First-principles data

Formula	Space group	Case	Functional	Remark	Result
La₃Cu₂BiO₈	P4mm, #99	substitutional Au on the Cu site (site 1 of 2), 1 in 4	HSE06 hybrid DFT	-	total spin magnetic moment of the cell 0.000 Bohr magnetons; largest atomic spin magnetic moment 0.556 Bohr magnetons
Ga6Se5S	Cm	sheet, 1 layer	HISS	doubtful	IP 6.73 eV
SrScAgSe₃	Cmcm, #63	-	PET-OMat-S+D3(BJ) (machine-learned potential)	-	formation energy -1.42 eV/atom
W₂RhCo	I4/mmm, #139	substitutional Ti on the W site, 1 in 16	r2SCAN meta-GGA	-	N(E) within ~0.4 eV of EF 0.597 states/eV per atom
CsRbTlSb	Imm2, #44	(010) facet, 9.3 Å film	HSE06 hybrid DFT	-	calculated Eg^dir 0.572 eV
zinc selenogallate	P4̄2m, #111	substitutional Bi on the Se site, 1 in 16	HLE17	-	total spin magnetic moment of the cell 0.993 Bohr magnetons; largest atomic spin magnetic moment 0.384 Bohr magnetons
ZrAg₂In	P4mm, #99	neutral antisite In on the Zr sublattice, 32-atom cell	r2SCAN+SOC	-	N(E) within ~0.4 eV of EF 0.486 states/eV per atom
potassium sulfhydrate	R3m, #160	(112̄0) facet, 12.3 Å film	DFT (PBEsol)	doubtful: this method may have relaxed the cell to another structure than the given one	IP 4.84 eV